First-principles data

Q: What does r2SCAN+U give for MgFeSb4O12 (Cmmm)?
A: The bulk elastic modulus is 192 GPa.

Task: estimate the r2SCAN+U result for VGa₃O₆ (#146).
Answer: bulk elastic modulus 231 GPa